Calculated properties

According to DFT (PBEsol), a neutral Ru-on-Th antisite in ThRu2Ge2 (I4/mmm) (25-atom cell, from the pure elements) has a defect formation enthalpy ΔH_f of 5.1 eV.

According to DFT (PBEsol), neutral Vac_Ge (site 4 of 13) in Ge₁₃Si (R3m) (Ge-rich environment, 42 atoms per supercell) (remark: doubtful) has a defect formation enthalpy ΔH_f of 2.2 eV.

According to PET-MAD-S 1.6+D3(BJ) (machine-learned potential), neutral B_Ga in GaB₂AsSb₂ (Cm) (30-atom supercell, referenced to the pure elements) has a defect formation enthalpy ΔH_f of 1.2 eV.

At the DFT (r2SCAN) level, neutral Ge_Si in SiGe (R-3m) (Ge-rich environment, 64 atoms per supercell) (remark: doubtful: it includes the strain energy of another functional's geometry) shows a defect formation enthalpy ΔH_f of 0.0 eV.

According to DFT (PBE), neutral Vac_Pd in cesium tetrachloropalladate(II) (P4/mmm) (28-atom supercell, referenced to the pure elements) (remark: doubtful: it includes the strain energy of another functional's geometry) has a defect formation enthalpy ΔH_f of 3.4 eV.

According to SevenNet-l3i5 (machine-learned potential), neutral Vac_F (next to 3 H) in KH₃F₄ (R-3c) (32-atom supercell, referenced to the pure elements) has a defect formation enthalpy ΔH_f of 5.9 eV.

At the DFT (PBE) level, neutral Vac_Ca in calcium nitride fluoride (R-3m) (28-atom supercell, referenced to the pure elements) shows a defect formation enthalpy ΔH_f of 4.4 eV.

According to DFT (PBE), neutral Vac_Rb (site 2 of 2) in Sn₂Rb₂O₃ (R-3m) (28-atom supercell, referenced to the pure elements) has a defect formation enthalpy ΔH_f of 2.3 eV.

At the DFT (PBE) level, neutral Vac_Te in PtTe (R-3m) (Te-rich environment, 28 atoms per supercell) shows a defect formation enthalpy ΔH_f of 2.0 eV.

At the MACE-MPA-0 (machine-learned potential) level, neutral Siᵢ in NiCo₃Si₈ (I4/mmm) (24-atom supercell, referenced to the pure elements) shows a defect formation enthalpy ΔH_f of 3.2 eV.

According to DFT (PBEsol), a neutral Ge vacancy in Si4GeC3 (P-43m) (32-atom cell, from the pure elements) (remark: doubtful: it includes the strain energy of another functional's geometry) has a defect formation enthalpy ΔH_f of 1.5 eV.

At the DFT (PBE) level, a neutral H interstitial in GaAl3O6 (R3) (40-atom cell, from the pure elements) shows a defect formation enthalpy ΔH_f of 3.7 eV.

At the SevenNet-l3i5 (machine-learned potential) level, neutral Vac_Se in rock-salt lead selenide (Pb-rich environment, 32 atoms per supercell) shows a defect formation enthalpy ΔH_f of 0.8 eV.

According to SevenNet-l3i5+D3(BJ) (machine-learned potential), neutral Vac_N in gallium nitride (N-rich environment, 36 atoms per supercell) has a defect formation enthalpy ΔH_f of 4.9 eV.

According to DFT-LDA, neutral Vac_Mg in ZnMgF₄ (Cmmm) (biaxially strained by -2% in the (001) plane (tetragonal {001}), cell of 24 atoms, relative to the elemental phases) has a defect formation enthalpy ΔH_f of 12.8 eV.

According to BLYP, neutral Hf_Ge (site 2 of 2) in ZrHfGe₂O₈ (I-4) (24-atom supercell, referenced to the pure elements) (remark: doubtful: it includes the strain energy of another functional's geometry) has a defect formation enthalpy ΔH_f of -5.6 eV.

According to DFT (PBEsol), neutral Vac_W in WTaN₂ (P3m1) (-1.2% biaxial (0001) strain, 36-atom supercell, elemental reference states) has a defect formation enthalpy ΔH_f of -1.8 eV.

According to MACE-MPA-0 (machine-learned potential), a neutral N vacancy (site 6 of 8) in GeSi5N8 (Pm) (28-atom cell, from the pure elements) has a defect formation enthalpy ΔH_f of 4.7 eV.

At the DFT (PBEsol) level, neutral Vac_Ti in anti-rutile dititanium nitride (N-rich environment, 24 atoms per supercell) shows a defect formation enthalpy ΔH_f of 1.9 eV.

According to DFT (PBEsol), neutral Vac_Ta in Ta₂HfGe₆ (C222) (36-atom supercell, referenced to the pure elements) has a defect formation enthalpy ΔH_f of 2.8 eV.

At the optB88-vdW level, neutral Vac_B (site 4 of 4) in Re₃WB₈ (Cm) (24-atom supercell, referenced to the pure elements) (remark: doubtful: it includes the strain energy of another functional's geometry) shows a defect formation enthalpy ΔH_f of 3.0 eV.

At the MACE-MPA-0 (machine-learned potential) level, neutral P_As in AlIn₂P₂As (P-3m1) (24-atom supercell, referenced to the pure elements) shows a defect formation enthalpy ΔH_f of 0.1 eV.

At the DFT (PBE) level, neutral Vac_Si in hafnium silicate (Cmmm) (24-atom supercell, referenced to the pure elements) (remark: doubtful: it includes the strain energy of another functional's geometry) shows a defect formation enthalpy ΔH_f of 11.8 eV.

According to PET-MAD-S 1.6 (machine-learned potential), neutral Alᵢ in BiAlMg₁₄ (P-6m2) (32-atom supercell, referenced to the pure elements) has a defect formation enthalpy ΔH_f of 1.5 eV.